Simulation summary

TiSnO₄ (Cmmm)
functional: r²SCAN
average volume per atom: 11.3 Å3/atom

Ca₂Os₂Ge₂C (C2/m)
functional: HSE06
average volume per atom: 18.1 Å3/atom

NbPt₂ (Fd3̄m)
functional: SG4
remark: without LO-TO splitting
maximum zone-center phonon frequency (no LO-TO splitting): 310 cm⁻¹

Pt₂Ge₂TeS (P2₁), at 5 GPa
functional: HSE06
calculated smallest direct gap: 1.199 eV

Rb₂NaLiS₂ (P4̄m2)
functional: GGA-PBEsol
θD from the mean sound velocity: 244.3 K

Hg₂ZnSeTe₂ (Imm2), at 6 GPa
functional: GGA-PBEsol
calculated bandgap energy: 0.00 eV

SrAg₂PbS₄ (I4̄2m), +0.75% uniaxial strain along [100]
functional: PET-MAD-S 1.6 (machine-learned potential)
average volume per atom: 23.8 Å3/atom

CdThBr₆ (C2/m)
functional: DD-RSH-CAM
calculated bandgap energy: 5.25 eV

zircon-type LuVO₄ (I4₁/amd), at 6 GPa
functional: LDA
static dielectric constant κ: 10.7

CaMo₂O₅ (P2₁/m), -1.5% biaxial strain in the (100) plane
functional: r²SCAN+SOC
calculated bandgap energy: 0.00 eV

α-B (R3̄m), -1.2% biaxial strain in the (0001) plane
functional: r²SCAN+D4
calculated smallest direct gap: 1.737 eV
observed: B (amorphous): smallest direct gap 1.38 eV (film, from spectral dependence of imaginary permittivity, optical constants)

Na₂KPO₄ (I4̄2m)
functional: r²SCAN+D3(BJ)-ATM
mean electronic dielectric constant ε∞: 2.298
n_avg (long-wavelength limit, mean over directions): 1.516
signed birefringence (nε − nω): 0.012

CsRbSc₂O₄ (P6̄m2)
functional: N12
orientationally averaged effective hole mass (harmonic average): 1.534 m₀

Al₆P₃AsSb₂ (P3m1)
functional: GGA-PBEsol
frequency of the lowest Γ-point optical mode (negative values denote imaginary frequencies): 35.53 cm⁻¹
average lattice thermal conductivity at 300 K: 15.99 W/m-K
κL perpendicular to c at 300 K: 20.90 W/m-K
direction-averaged lattice contribution to the thermal conductivity at 300 K with every element isotopically pure: 16.05 W/m-K

Li₂Al (Cmcm), on the lattice of Li2Ga
functional: GGA-PBEsol
average DOS within approximately ±0.2 eV of the Fermi level: 0.259 states/eV per atom

SrNbF7 (P21/m)
functional: r²SCAN
average volume per atom: 13.1 Å3/atom

Cd₂Hg₃Te₅ (I4̄m2)
functional: SevenNet-l3i5 (machine-learned potential)
frequency of the lowest Γ-point optical mode (negative values denote imaginary frequencies): 20.65 cm⁻¹

CaPtIn₅ (P4/mmm)
functional: r²SCAN+SOC
average DOS within approximately ±0.2 eV of the Fermi level: 0.324 states/eV per atom

TiPtS₂Se₂ (P3m1), -2% uniaxial strain along [1-100]
functional: r²SCAN+D3(BJ)
remark: without LO-TO splitting
maximum zone-center phonon frequency (no LO-TO splitting): 354 cm⁻¹

AlMoPt₆ (P4/mmm)
functional: PET-OMAD-S (machine-learned potential)
average volume per atom: 14.8 Å3/atom

Be4Zn4S5Se3 (R3m)
functional: HSE06
calculated bandgap energy: 3.26 eV

CoNi₃Si₈ (Pm3̄m), -1.5% uniaxial strain along [110]
functional: GGA-PBEsol
bulk resistivity at room temperature: 8.3 μΩ cm

BaLaTe₂ (R3̄m), +1% biaxial strain in the (0001) plane
functional: SOGGA
average volume per atom: 36.2 Å3/atom

ReRu2 (P63/mmc)
functional: PET-OMat-S (machine-learned potential)
average volume per atom: 14.2 Å3/atom